Computed values

Q: What does DFT-PBEsol give for MgPdCd2 [P4/mmm, no. 123]?
A: The average volume per atom is 17.8 Å^3/atom.

Q: What does DFT (r2SCAN) give for Sc6Ta3C8Br [P-3m1]?
A: The formation energy per atom is -0.77 eV per atom.